Computed values

## α-cristobalite SiO2(101) with 4.9 single silanols per nm², reaction O-SiMe2(OMe)* + H2O → O-SiMe2(OH)* + MeOH (co-reactant's ligand exchange; following O-H* + SiMe2(OMe)2 → O-SiMe2(OMe)* + MeOH; the grafted Si is bonded to one O of the surface), 1.63 nm² cell
transition-state theory on r2SCAN+rVV10 results
remark: this method missed its lab check on barriers; a higher saddle may lie on the way
log10 of the rate of crossing the barrier in s⁻¹ (from the gas at 1 Torr, per free site, 100 °C): -5.0
log10 of the rate of crossing the barrier in s⁻¹ (from the gas at 1 Torr, per free site, 200 °C): -3.7
log10 of the rate of crossing the barrier in s⁻¹ (from the gas at 1 Torr, per free site, 300 °C): -2.9
log10 of the rate of crossing the barrier in s⁻¹ (from the gas at 1 Torr, per free site, 400 °C): -2.3
log10 of the rate constant of crossing the barrier in s⁻¹ (from the adsorbed state, 100 °C): -4.0
log10 of the rate constant of crossing the barrier in s⁻¹ (from the adsorbed state, 200 °C): -0.7

## otherwise Cl-covered Ge(001)-2×1, reaction Si3H8(g) → SiH(SiH3)2* + H* (dissociative adsorption) at the two atoms of one dimer (bare Ge and bare Ge), 2.56 nm² cell
transition-state theory on RPBE//r2SCAN+rVV10 results
remark: r2SCAN+rVV10 missed its lab check on barriers
log10 of the rate of crossing the barrier in s⁻¹ (from the gas at 1 Torr, per free site, 300 °C): -6.0
log10 of the rate of crossing the barrier in s⁻¹ (from the gas at 1 Torr, per free site, 400 °C): -5.0
log10 of the rate of crossing the barrier in s⁻¹ (from the gas at 1 Torr, per free site, 500 °C): -4.2